{"formula": "KOH", "sg": "No. 36", "xc": "r²SCAN", "O quadrupolar coupling constant CQ (absolute value) [MHz]": 7.49, "highest nuclear quadrupole resonance frequency of oxygen [MHz]": 2.25, "Vzz at the H nucleus [×10²¹ V/m²]": 3.90, "EFG asymmetry (H)": 0.00, "H quadrupolar coupling constant CQ (absolute value) [MHz]": 0.269, "highest nuclear quadrupole resonance frequency of hydrogen [MHz]": 0.202}
{"formula": "RhNi2Ge", "sg": "No. 4", "xc": "r²SCAN", "ħω_p [eV]": 2.67, "root-mean-square Fermi velocity [×10⁵ m/s]": 1.99, "interconnect figure of merit ρλ [×10⁻¹⁶ Ω m²]": 16.1, "lowest Drude plasma frequency [eV]": 2.38, "maximum plasma frequency [eV]": 3.06, "ρ × λ (best axis) [×10⁻¹⁶ Ω m²]": 13.6}
{"formula": "CoC6O2N6H8", "sg": "No. 12", "xc": "r2SCAN+rVV10 shifted to the HSE06 gap", "long-wavelength limit of the optical refractive index n∞": 1.63, "high-frequency dielectric constant": 2.67, "refractive index at 589 nm": 1.65, "long-wavelength birefringence": 0.366, "birefringence value (Δn) at λ = 589 nm": 0.386, "Abbe number": 50}
{"formula": "PbEuO2H2Br2", "sg": "No. 8", "xc": "r²SCAN", "conduction-band density-of-states effective mass [m₀]": 1.3, "effective density of states in the conduction band at room temperature [cm^-3]": 3.6e+19, "energy offset of the next same-spin conduction band [eV]": 0.99, "energy offset to the CBM of the other spin channel [eV]": 0.04, "hole DOS effective mass [m₀]": 27, "VB effective density of states at room temperature [cm^-3]": 3.5e+21}
{"formula": "Al2IrSc8", "sg": "No. 71", "xc": "r²SCAN", "N(EF) [per eV per atom]": 0.78}
{"formula": "K4CoIr3S8", "sg": "R-3m", "xc": "r²SCAN", "Vzz at the Co nucleus [×10²¹ V/m²]": 0.57, "EFG asymmetry (Co)": 0.00, "Co quadrupolar coupling constant CQ (absolute value) [MHz]": 5.81, "highest nuclear quadrupole resonance frequency of cobalt [MHz]": 1.24}
{"formula": "rock-salt InSe", "xc": "r²SCAN", "mean imaginary dielectric constant ε₂ due to interband transitions at wavelengths of 800 to 2500 nm": 0.00}
{"formula": "NiAu2Zn", "sg": "Fm-3m", "xc": "HSE", "calculated E_gap [eV]": 0.00}
{"formula": "KSrSbS4", "sg": "P21/m", "xc": "r2SCAN+rVV10", "Vzz at the K nucleus [×10²¹ V/m²]": 0.65, "EFG asymmetry (K)": 0.20, "K quadrupolar coupling constant CQ (absolute value) [MHz]": 0.953, "highest nuclear quadrupole resonance frequency of potassium [MHz]": 0.480, "Vzz at the Sr nucleus [×10²¹ V/m²]": -3.64, "EFG asymmetry (Sr)": 0.99}
{"formula": "AlFe6Ge", "sg": "No. 123", "xc": "r²SCAN", "logarithmic derivative of the magnetic moment with respect to volume": 0.73, "bulk modulus B [GPa]": 155}
{"formula": "Al2Fe2V3", "sg": "No. 166", "xc": "r²SCAN", "3d orbital population per V atom (occupied states)": 4.0, "occupied V 3d band center relative to the Fermi level [eV]": -2.01, "3d orbital population per Fe atom (occupied states)": 6.9, "occupied Fe 3d band center relative to the Fermi level [eV]": -2.45, "3p orbital population per Al atom (occupied states)": 2.6, "occupied Al 3p band center relative to the Fermi level [eV]": -3.54}
{"formula": "C11H7ClN4O", "sg": "No. 2", "xc": "r2SCAN+rVV10 shifted to the HSE06 gap", "index of refraction at 43° to the b-axis for a wavelength of 589 nm": 1.53, "n(589 nm) at 42° from c": 2.06, "n(589 nm) at 49° from c": 2.25}